Calculated properties

When a C atom (in C2H5Al; bonded to 3 H and Al) of reacted AlMe2Cl (split into C2H5Al (on Ta), H (on Ta) and Cl (on Ta)) on bare Ta(110) (coverage 0.81 per nm²) is calculated with PBEsol ΔSCF on r2SCAN+rVV10 geometries (remark: not checked against measurements; other products may be lower; a charge-transfer final state, so the main line may lie higher), the vacuum-referenced C 1s BE shift (adsorbate-free substrate's work function added) from the vapor-phase Me2AlCl value for C with bonds to 3 H and Al is -1.47 eV.
We ran HSE06 on r2SCAN geometries on an O atom (bonded to 3 In; 3.14 Å from the defect) at an O vacancy holding one H (charge +1; as H on metal; the missing O was bonded to 4 In; nearest metals In at 2.0 Å, In at 2.3 Å, In at 2.4 Å, In at 2.8 Å and In at 4.0 Å) in am-In2O3 (remark: such values missed their lab check; a learned potential made the glass) and found that its ¹⁷O quadrupole coupling constant (C_Q) is 5.91 MHz.
When the F_O-B_Mg complex in magnesium monoxide (MgO) (charge -1, spin 1/2, about Cs symmetry, nucleus: O with 5 Mg at 1.95 to 2.06 Å, 2.56 Å from the atom with the most spin, mean of 2 alike) is calculated with HSE06 hybrid DFT, the smallest-magnitude principal value of the ¹⁷O hyperfine tensor is -16.4 MHz, the oxygen-17 hyperfine interaction tensor eigenvalue with the middle absolute value is -16.6 MHz, the ¹⁷O principal hyperfine coupling constant (largest in magnitude) is -26.1 MHz and the core contribution to the ¹⁷O Fermi contact term is 2.05 MHz.
When a Hf atom (in Cl2Hf; bonded to 2 Cl, and to 4 O of the surface) of the adsorbed product of the step O-H* + O-HfCl3* → (O)2HfCl2* + HCl (earlier: HfCl4 binds at O-H and loses Cl as HCl) on amorphous HfO2 with 6.7 OH per nm² (coverage 0.84 per nm²) is calculated with HSE06 ΔSCF on r2SCAN+rVV10 geometries (remark: not checked against measurements; one small patch, and a learned potential made the glass; the product may have lower forms; less sure for a transition metal in a compound), the Hf 4f7/2 core-level shift with respect to Hf bound to 4 Cl atoms in gaseous HfCl4 is -3.25 eV.
When the N_O-Fe_Ga complex in β-gallium sesquioxide (C2/m) (charge +1, spin 5/2, on the Ga site with 6 O at a mean 2.00 Å and the O site with 3 Ga at a mean 1.87 Å, about Cs symmetry, nucleus: Ga with 4 O at 1.83 to 1.86 Å, 3.34 Å from the atom with the most spin, mean of 2 alike) is calculated with PBEsol on HSE06 geometries, the ⁶⁹Ga quadrupolar coupling constant C_Q is 15.5 MHz and the net spin within the atom's Voronoi cell is 0.010 electrons.
We ran transition-state theory on r2SCAN+rVV10 on the reaction Te (adatom) + Sb (top layer) → Te (top layer) + Sb (adatom) (an adatom's exchange into the top layer) on clean (110) face of GaSb (1.58 nm² slab cell) (remark: not checked against measurements) and found that its log10 of k in 1/s for the activated step at a temperature of 400 °C is 7.6, its log10 of k in 1/s for the activated step at a temperature of 550 °C is 8.5 and its log10 of k in 1/s for the activated step at a temperature of 700 °C is 9.2.
We ran r2SCAN meta-GGA on interstitial O at the threading edge (a-type) dislocation in gallium mononitride (GaN) (P6_3mc) (Burgers vector 1/3⟨11-20⟩, line along [0001], glide plane (1-100), core structure: 5/7 ring, one defect per 10.4 Å of line) and found that its distance between O and its closest neighboring atom at the core, charge 0 is 1.80 angstrom, its q_Löwdin(O) at the dislocation core, defect charge q = 0 is -0.75 e, its distance of the lowest-energy site from the dislocation core centre, charge state 0 is 1.0 angstrom and its excess Voronoi volume of its most stable site in the clean dislocation core, for charge state 0 is 8.7 %.
When the N_C-Cl_C complex in 4H-carborundum (minimum-energy configuration at every charge state) is calculated with r2SCAN meta-GGA (remark: not checked against measurements), the minimum eigenvalue of the elastic dipole tensor P(q = +2), electron chemical potential at the VBM (positive for a defect that expands the host) is 4.1 eV, the second-largest principal value of the elastic dipole tensor P_ij at q = +2 with the Fermi level at the valence band edge (positive sign for expansion) is 13.0 eV and the maximum eigenvalue of the elastic dipole tensor P_ij for q = +2 and E_F = E_VBM (positive = expansive) is 33.6 eV.
When an extra Ir atom in amorphous SiO2 with one OH group to six Si (charge +2, mean over cells' lowest sites) is calculated with r2SCAN meta-GGA (remark: this method missed its lab check; the glass is a bond-switching model), the distance from Ir to its nearest neighbor is 2.07 angstrom.
We ran r2SCAN meta-GGA on the F-43m phase of GaSb with Te-for-Sb substitution at 6.25% of the Sb positions (doping level 1.1×10²¹ cm⁻³) (neutral dopants in a periodic supercell, lattice constants fixed at the undoped r2SCAN+rVV10 values, without SOC) (remark: not checked against measurements) and found that its root-mean-square matrix element for electron scattering by dopants, multiplied by the cell volume, at wavevector transfer 1.03 Å⁻¹ and 0.17 eV from the band edge is 40 eV Å³.
We ran harmonic transition-state theory on RPBE//rev-vdW-DF2 on the surface reaction cyclo[C(CH2CH3)(O)CHCHCHCH](ads) → EtCp(ads) + O(ads) on Ir(100) and found that its log10 of the rate constant of the forward reaction in s⁻¹ at 200 °C is 7.4, its log10 of the rate constant of the forward reaction in s⁻¹ at 300 °C is 8.4, its log10 of the rate constant of the forward reaction in s⁻¹ at 400 °C is 9.1 and its log₁₀(k_−1/s⁻¹), reverse step, per site with θ = 1 for each reacting adsorbate, T = 300 °C is 0.5.
We ran TASK on r2SCAN geometries on the F-43m phase of AlAs with Zn-for-Al substitution at 6.25% of the Al positions (doping level 1.4×10²¹ cm⁻³) (periodic charge-neutral doping, pristine r2SCAN lattice constants, SOC not included) (remark: not checked against measurements) and found that its band velocity at the Fermi surface normalized to the undoped band's (corrected for the dopant array's band folding) is 1.01, its spectral weight retained by the unfolded band at E_F is 74 %, its Zn-projected weight of the band at E_F is 6.4 % and its fraction of the band on the replaced host atom prior to doping, at the Fermi surface is 1.0 %.
When the H_i-La_Zr complex in zircon-type ZrSiO4 (charge -1, spin 1/2, about C1 symmetry, nucleus: O with 1 Si at 1.60 Å and 2 Zr at 2.15 to 2.20 Å, 2.15 Å from the atom with the most spin) is calculated with DD-PBE0 on HSE06 geometries (remark: this charge is never the stable one), the ¹⁷O isotropic hyperfine coupling constant is 4.93 MHz, the uniaxial hyperfine constant b of the oxygen-17 nucleus (A∥ = a + 2b) is -2.27 MHz and the net spin within the atom's Voronoi cell is 0.042 electrons.
When outward diffusion of O at the Ru(0001) surface (the most weakly bound atom of an adsorbed layer of 15.7 O atoms/nm² (9 per cell), with the others left on the surface, from its most stable site 2.15 to 4.3 Å deep to that up to 2.15 Å deep) is calculated with r2SCAN+rVV10 on rescaled rev-vdW-DF2 geometries (remark: not checked against measurements), the energy barrier for the entire pathway, neglecting zero-point vibrational energy is 1.31 eV.
When the recoil ejection of GeF from the surface of initially bare Ge(100), with buckled dimers (p(2×2)), then modified (added F: 4.7 per nm²) (kick along the outward normal to the group GeF as a whole, which has 3 Ge-Ge bonds to the surface and whose Ge lies 1.64 Å below the highest atom, 1.28 nm² cell at 0 K, one trajectory after a recoil of 6.046 eV) is calculated with r2SCAN molecular dynamics, the backward pull on the GeF unit 165.71 fs into the trajectory is 0.50 eV/Å and the backward pull on the GeF unit 208.21 fs into the trajectory is 0.25 eV/Å.
We ran r2SCAN meta-GGA on barium metatitanate (BaTiO3) (P4mm) (tetragonal perovskite, [111] uniaxial tensile stress, remaining stresses relaxed to zero) (remark: in r2SCAN the structure is unstable, or nearly so, even before it's strained; the structure may change to another form before the highest stress) and found that its ΔV/V_0 at 8.4% tensile strain is 7.5 %, its ΔV/V_0 at 8.8% tensile strain is 8.0 %, its ΔV/V_0 at 10% tensile strain is 9.3 %, its ΔV/V_0 at 11.2% tensile strain is 10.8 %, its ΔV/V_0 at 11.9% tensile strain is 11.5 % and its ΔV/V_0 at 12.5% tensile strain is 12.3 %.
We ran PBEsol ΔSCF on r2SCAN geometries on the V_Zn-Cl_S complex in zinc-blende ZnS (charge -1, atom: Cl with 3 Zn at 2.44 Å, part of the defect) (remark: such values missed their lab check, which had only other elements) and found that its Cl 2p core-level binding energy shift relative to substitutional Cl on the S site in charge state +1 is -0.97 eV.
When the gas-phase abstraction Ni(dmap)2 + CH3 → Ni(CH3N(CH2)CH2CH(CH3)O)(dmap) + CH4 (dmap: 1-dimethylamino-2-propoxide) is calculated with PW6B95-D3(BJ)//ωB97X-D3(BJ) (ωB97X-V for some structures) (remark: the same calculation in ωB97M-V missed its lab check on transition metals' reaction enthalpies; spin-contaminated), the enthalpy change of the reaction at 298 K is -75.0 kJ/mol.
We ran r2SCAN+rVV10 on one Cl2 molecule in GeS2 in non-crystalline form (at the top of the barrier in one periodic cell's bottleneck, closest contact 2.82 Å between Cl of the gas and S of the glass, opening centred 2.29 Å from the nearest atom of the undisturbed structure) (remark: a learned potential made the glass; for the intact gas, which may also react with the glass) and found that its total Bader charge of the molecule is -0.15 e, its molecular bond length d is 2.016 angstrom, its maximum atomic displacement of the glass is 0.68 angstrom and its strain energy E_strain of the host glass is 0.74 eV.
When La on In's site in zinc-blende InAs (F-43m) (neutral, 1e20 defects/cm³, 300 K, relaxation-time approximation) is calculated with HSE06 (partly with r2SCAN force constants) + T-matrix and Boltzmann transport (remark: the same calculation in r2SCAN missed its lab check; from a small supercell, whose images affect the defect strongly), the phonon frequency at 50% cumulative lattice thermal conductivity is 1.3 THz and the phonon mean free path Λ corresponding to a normalized cumulative thermal conductivity of 50% is 120 nm.
When Be on Al's site next to S on N's site in wurtzite AlN (P63mc) (charge +1, spin 1/2, about Cs symmetry, nucleus: Al with 4 N at 1.89 to 1.90 Å, 2.85 Å from the atom with the most spin) is calculated with DD-PBE0 on HSE06 geometries, the ²⁷Al C_Q is 1.30 MHz and the net spin within the atom's Voronoi cell is -0.003 electrons.
We ran r2SCAN ΔSCF on r2SCAN+rVV10 geometries on a Co atom (in C5H5Co; bonded to 5 C, and to 4 W of the surface) of the adsorbed product of the step CoCp2 → Co(C5H5)* + C5H5* on uncovered (110) face of tungsten (coverage = 0.88/nm2) (remark: not checked against measurements; the product may have lower forms; less sure for a transition metal in a compound) and found that its core-level Co 2p3/2 binding-energy shift (relative to Co bonded to 7 C in gaseous CoCp(CO)2, after adding the adsorbate-free surface's work function) is -2.88 eV, its initial-state part of the Co 2p3/2 shift (relative to Co bonded to 7 C in gaseous CoCp(CO)2, after adding the adsorbate-free surface's work function) is 0.33 eV and its final-state (screening) part of the Co 2p3/2 shift (relative to Co bonded to 7 C in gaseous CoCp(CO)2, after adding the adsorbate-free surface's work function) is -3.21 eV.
When gaseous PCl2(OSiMe3) (name: dichloro(trimethylsiloxy)phosphine) is calculated with binary-encounter-Bethe (BEB) theory on G0W0 levels//ωB97X-D3(BJ) (remark: not checked against measurements), the total ionization cross section at an incident electron energy of 10 eV is 0.00559 Å², the total ionization cross section at an incident electron energy of 12 eV is 0.554 Å², the total ionization cross section at an incident electron energy of 15 eV is 3.02 Å², the total ionization cross section at an incident electron energy of 20 eV is 8.80 Å², the total ionization cross section at an incident electron energy of 30 eV is 16.8 Å² and the total ionization cross section at an incident electron energy of 50 eV is 23.1 Å².
We ran PBEsol on r2SCAN geometries on Rh_N in tantalum(III) nitride (TaN) (P-62m) (remark: not checked against measurements; may not be converged with the cell's size) and found that its dissolution energy of Rh with bulk Rh and N2 as reference states is 7.58 eV.